Ag_Hf in a-Hf41Si11N48, mean over sites; r2SCAN (remark: not checked against measurements; a learned potential made the glass; some hops end in hardly any well; sites were chosen for an easy hop of the host's atom); barrier to hop into a neighbouring Hf vacancy 0.26 eV